DFT results

formula  space group  method  remark  result
Ta2MoNi  P4/mmm  r2SCAN  -  V/N 15.5 Å^3/atom
AgCu  P4/nmm  MS0  doubtful: it relaxed to a cell whose proportions differ from the given one's by over 8%  formation energy 0.07 eV/atom